DFT results

Sr2MoWO8 (I-4m2) by MS0 -> ΔH_mix relative to SrWO₄ (I41/amd) and SrMoO₄ (I41/amd) 0.058 meV/atom